Simulation summary

DD-PBE0 gives oxygen interstitial (O_i) in amorphous InGaZnO4 (EF at the CBM, referenced to ½O2) (remark: a learned potential made the glass; not checked against measurements, and a related check on crystals missed) a σ(E_f) over sites, q = 0 of 0.20 eV and a σ(E_f) over sites, q = -2 of 0.31 eV.